Compound  Space group  Case  Method  Remark  Basal-plane ρe-ph at room temperature [μΩ-cm]  c-axis electron-phonon resistivity at room temperature [μΩ-cm]  Dimensionless electron–phonon coupling λel-ph  Mean free path le of conduction electrons at room temperature [nm]
HfGa2Al  I4/mmm  -  r2SCAN  -  12.53  12.83  0.292  12.66
tetragonal Ta₂AgAl  I4/mmm, No. 139  -  r2SCAN  -  10.49  34.26  0.360  9.105
TiMoCN  P31m  on the lattice of HfMoCN  r2SCAN  doubtful  208.0  134.6  1.194  1.221
tetragonal TiZn₂Ge  P4/mmm, No. 123  on the lattice of HfZn2Ge  PBEsol  -  13.64  16.79  0.284  9.758